r²SCAN+rVV10 predicts that Bi_In in zinc-blende InSb (remark: a lower state may be missing) has a N_unpaired (q = +1) of 1 and a μ_Bi in the PAW sphere at defect charge state q = +1 of -0.01 μB.
r²SCAN gives C_O in monoclinic ZrO2 (No. 14) (at the O site with 3 Zr neighbors (average distance 2.09 Å), spin moment 2 μB in the +2 charge state and 1 μB in the +1 charge state, with the +1 charge state in a metastable structure) (remark: one charge is never the lowest (negative U); the spin is unsure; from an extrapolated curve; such barriers missed their lab check, and real ones can be far lower) an E_b,n (classical, CC diagram, q = +2 before capture) of 0.27 eV.
r²SCAN predicts that an O atom (bonded to 2 Ga; 3.58 Å from the defect) at interstitial H (charge +1; as a hydroxyl; nearest metals Ga at 2.4 Å, In at 2.7 Å, Ga at 3.0 Å, Zn at 3.1 Å and Ga at 3.4 Å) in amorphous indium gallium zinc oxide with an atomic ratio of In:Ga:Zn = 1:4:1 (remark: such values missed their lab check; a learned potential made the glass) has an oxygen-17 quadrupolar coupling C_Q of -5.12 MHz and a quadrupole asymmetry parameter η of 0.55.
transition-state theory on HSE06-D3(BJ)//r²SCAN+rVV10 with a ωB97M-V cluster correction predicts that the reaction N-Ta(NH2)(NMe2)3* + NH3 → N-Ta(NH2)2(NMe2)2* + HNMe2 (co-reactant's ligand exchange; following N-H* + Ta(NMe2)5 → N-Ta(NMe2)4* + HNMe2 and then N-Ta(NMe2)4* + NH3 → N-Ta(NH2)(NMe2)3* + HNMe2; the grafted Ta is bonded to one NH of the surface) on β-Si3N4(0001) with 6.0 NH2 and 6.0 NH per nm² (1.50 nm² cell) (remark: r2SCAN+rVV10 missed its lab check on barriers) has a log10(k_f/s⁻¹) at 300 °C starting from the adsorbed pre-reaction complex of 6.0 and a log10(k_f/s⁻¹) at 400 °C starting from the adsorbed pre-reaction complex of 7.1.
a mean-field microkinetic model on r²SCAN+rVV10//rev-vdW-DF2 (worse than guessing on published processes) predicts that Ru growth on Ru(10-11) by thermal ALD with (2,3-dimethyl-1,3-butadiene)Ru(CO)3, O2 and H2 pulsed in that order (doses: 10 Pa for 2 s then 100 Pa for 10 s then 100 Pa for 10 s, with 5 s purges, dmbd: 2,3-dimethylbutadiene) (remark: this model missed its lab check; the precursor already loosens a ligand as it lands; the model has no sink for the precursor's carbon, so any that stays limits growth; saturation is unsure, as dense layers rebuild the surface) has a low-temperature edge of the ALD window for temperatures scanned from 50 to 400 °C of 75 °C.
BEEF-vdW on rev-vdW-DF2 geometries gives an ordered monolayer of the sulfonic acid C18H38O3S (R-SO3H → RSO3* + ½ H2, R = octadecyl) on bare NiAl(110) (4.33 molecules per nm², 1 per cell) (remark: this kind of calculation missed its lab check; such changes were mostly too negative) a work function difference (coated minus uncoated) of -1.32 eV.
B3LYP-D4/C-PCM gives the first activated complex in the rupture of the Ti-O bond of the TiO2 model cluster Ti(OH)F2-OTi(OH)3 by the combined action of HF and H3O⁺ in aqueous medium (3 further explicit waters, etchant at 1 mol/L, its parts already together, a path on which the metal first binds the new group; at this point: Ti-F forms and H transfer) a Ti-O bond distance (bond to the leaving group) of 1.825 angstrom, an imaginary frequency magnitude of 39 cm^-1, a length of the forming Ti–F bond of 3.226 angstrom and an angle between the incoming and leaving groups at the reaction center of 75 degrees.
r²SCAN predicts that an O atom (bonded to 1 In and 2 Ga; 2.80 Å from the defect) at interstitial H (charge -1; as a hydroxyl; nearest metals Zn at 2.4 Å, Zn at 2.4 Å, Ga at 2.6 Å, In at 2.7 Å and Ga at 3.0 Å) in amorphous indium gallium zinc oxide with an atomic ratio of In:Ga:Zn = 1:3:6 (remark: not checked against measurements; a learned potential made the glass; metals trap two of the electrons, and in HSE06 such forms are almost never as stable as charge +1; includes a lasting rearrangement of the glass; without the cell's charged background, about 0.2 eV higher per unit of positive charge; with the core hole its sign may differ) has an initial-state O 1s core-level shift (CLS) from the mean O binding energy in the defect-free film of -0.17 eV and an initial-state O 1s core-level binding energy shift relative to the same atom in the defect-free structure of -0.54 eV.
HSE06+D3(BJ)//r²SCAN+rVV10 predicts that Sb_2/4H-SiC(0001) with each topmost Si atom capped by one H (no reaction with the surface) (remark: the same calculation in r2SCAN+rVV10 missed its lab check) has an energy of the heaped or upright form relative to the flat-lying form of 0.08 eV.
r²SCAN predicts that a Ga atom (bonded to 4 O; 3.11 Å from the defect) at interstitial H (charge -1; as H on metal; nearest metals Ga at 1.5 Å, Ga at 2.4 Å, Ga at 2.8 Å, Ga at 3.1 Å and Ga at 3.3 Å) in amorphous In-Ga-Zn oxide (In:Ga:Zn = 2:3:1) (remark: such values missed their lab check; a learned potential made the glass; usually not the lowest form at this charge; includes a lasting rearrangement of the glass) has a ⁷¹Ga quadrupolar coupling constant C_Q of -19.4 MHz and a quadrupole asymmetry parameter η of 0.59.
r²SCAN predicts that CdTe (No. 216) (fully relaxed (111)[-1-12] shear deformation) (remark: past the first instability in r2SCAN) has a true (Cauchy) shear stress when sheared by 28% of 3.73 GPa, a true (Cauchy) shear stress when sheared by 31.5% of 4.09 GPa, a true (Cauchy) shear stress when sheared by 35% of 4.35 GPa, a true (Cauchy) shear stress when sheared by 38.5% of 4.45 GPa, a true (Cauchy) shear stress when sheared by 40.2% of 4.41 GPa and a true (Cauchy) shear stress when sheared by 42% of 4.27 GPa.
r²SCAN with semicore states predicts that an O atom (bonded to 3 In and 1 Zn at 1.97 to 2.30 Å) in amorphous In-Zn oxide (In:Zn = 5:1) (defect-free, quenched sample 5) (remark: such values missed their lab check; a learned potential made the glass) has an oxygen-17 quadrupolar coupling C_Q of -2.02 MHz.
r²SCAN+rVV10 gives the reaction H2 → H* + H* (dissociative adsorption) on bare wurtzite ZnO(10-10) (simulation cell of area 1.34 nm²) an E_HOMO − E_vac of the slab before the reaction step of -5.91 eV, a vacuum-aligned lowest empty level of the slab before the surface reaction of -4.68 eV and an outward dipole moment of the cell at the transition state relative to the unreacted surface of 0.06 e Å.
PBEsol on HSE06 geometries predicts that a C_O-La_Al pair in corundum (Al2O3) (charge -1, spin 1/2, about C1 symmetry, nucleus: Al with 5 O at 1.84 to 2.07 Å and 1 C at 1.91 Å, 1.91 Å from the atom with the most spin) (remark: the isotropic part lacks core polarization) has an a_iso(²⁷Al) of -35.5 MHz and a ²⁷Al anisotropic hyperfine constant b (A∥ = a + 2b) of 2.24 MHz.
harmonic transition-state theory on rev-vdW-DF2 predicts that fluorine transfer to the surface (TaF5* → TaF4* + F*) on Si-terminated TaSi2(10-12) with an initial Si adatom density of 15.7 nm⁻² (A = 1.53 nm²) (remark: this method missed its lab check on clean surfaces' barriers; the layer has a lower arrangement that the search missed; the surface itself rearranges; the layer is metastable) has a log10 of the reactive sticking probability at 300 °C of 0.0.
r²SCAN on HSE06 geometries predicts that Pt_Hf in ordered Hf0.5Zr0.5O2 (No. 7) (polar orthorhombic phase, Hf and Zr in alternate (001) planes, charge -1, spin 1/2, about C1 symmetry, nucleus: Zr with 7 O at 2.03 to 2.28 Å, 3.22 Å from the atom with the most spin) (remark: hardly checked against measurements for such a metal; the isotropic part is numerically unsure by about 3 MHz; the isotropic part lacks core polarization; in a test radical the isotropic part was over 25% off the all-electron value) has an isotropic hyperfine parameter a for zirconium-91 of 3.34 MHz.